Formula; Space group; System; Method; Average volume per atom [Å3/atom]
Cr3Mo4TiN8; P3m1, trigonal; (0001) plane strained biaxially by -4.5%; MACE-MPA-0 (machine-learned potential); 8.9
GaCuAsCl; I212121, orthorhombic; -; DFT (LDA); 20.9